Computed values

formula  space group  case  functional  result
Ge3Te4  R-3m  -  DFT (r2SCAN)  magnetic moment 0.00 μB/atom
Cs6GaO3  Immm  wavelength: 555, thickness: 200  r2SCAN, from the optical spectrum  plasma energy of the free electrons 1.54 eV
Re2RuB6  Cmcm  -  time-dependent r2SCAN  main peak of electron energy loss by TDDFT 27.4 eV
Li2HfTiIr2GeSi  P-4m2  temperature: 900, bands: hse06, carriers: holes, doping: 19  AMSET without the carriers' screening of phonons (r2SCAN's bands fitted to HSE06's, with spin-orbit coupling)  Seebeck coefficient with 10¹⁹ holes per cm³ at 900 K by AMSET 482 μV/K; peak power factor with holes at 900 K by AMSET 32.6 μW/(cm K²); peak power factor with holes at 900 K by AMSET along the best axis 33.5 μW/(cm K²); ratio of the best axis's peak power factor with holes at 900 K by AMSET to the worst axis's at that doping 1.0; peak figure of merit with holes at 900 K for an assumed lattice 1.23
V2B2C  R-3m  double counting: fixed, kelvin: 600  r2SCAN+DMFT at 600 K with a fixed double counting  magnetic ions' share of the states at the poorer edge of the gap by DMFT, taken as 0 if there is no gap or a wide band sets it 0.00 %
(011)-oriented Bi24V2O41 surface  P222  -  DFT (r2SCAN)  surface energy 0.60 J/m2
MgAlNOF6  Imma  -  HSE06+D3  magnetic moment 0.00 μB/atom
CaAg4Al8Si  P4mm  (100) surface  DFT (r2SCAN)  surface energy 1.09 J/m2
ZnBeSe2  I-42d  -  hybrid DFT (HSE06)  calculated band gap 3.60 eV
Cu2ZnNiO4  P4122  -  r2SCAN+U  shear modulus 71 GPa; Young's modulus 186 GPa
β-Ga2O3  C2/m  carriers: electrons  PBEsol, with HSE06's band energies  electron mobility from full matrix elements, along the best axis 310 cm²/(V s); weighted electron mobility, the mobility times the density-of-states mass to the power 3/2 40 cm²/(V s); momentum relaxation time of electrons 45 fs; size of the Seebeck coefficient with 10¹⁸ electrons per cm³, by that model 280 μV/K; acoustic phonons' share of the electrons' resistance, to the nearest 5% 0.00 %; electrons' density-of-states mass on HSE06's bands 0.27 mₑ
CdAl4As4S  R3m  -  DD-r2SCANH with spin-orbit coupling  calculated band gap 2.45 eV
ordered LiMgGa0.5Al0.5N2  P21  -  hybrid DFT (HSE06)  calculated band gap 4.05 eV
KBa4Be2Ti2B6O18ICl2  P42nm  -  DFT (r2SCAN)  magnetic moment 0.00 μB/atom
Rb6PtGe2O2S6  P-1  -  DFT (r2SCAN)  magnetic moment 0.00 μB/atom
RuSbAs  P21/c  temperature: 300  r2SCAN+rVV10  lattice thermal conductivity along c at 300 K by the Boltzmann equation in r2SCAN 20.85 W/(m K)